HISS gives a H–Zn defect pair (H(i)–Zn(Ga)) in indium gallium zinc oxide (InGaZnO4) in P2/m (ordered cations, spin moment of 1 μB in the +1 charge state and 0 μB in the 0 charge state) (remark: from an extrapolated curve; such values missed their lab check) an energy released on relaxing charge state +1 from the equilibrium geometry of charge state 0 to its own of 1.07 eV and a Huang–Rhys S of the final charge state +1 after a vertical transition at the geometry of charge state 0 of 35.
HSE06-D3(BJ)//r²SCAN+rVV10 predicts that tricarbonyl(trimethylenemethane)ruthenium adsorbed on a full inhibitor layer of (dimethylamino)trimethylsilane (bound by SiMe3(NMe2) + H* → SiC3H9* + C2H7N; 2.8 per nm²) on a-SiO2 slab with 4.1 surface OH per nm² (slab cell with a surface area of 1.45 nm²) (remark: not checked against measurements; one patch of a glass that a learned potential made; the slab has a lower form) has a ΔE_ads for the molecularly adsorbed state (negative = stable) of -0.57 eV.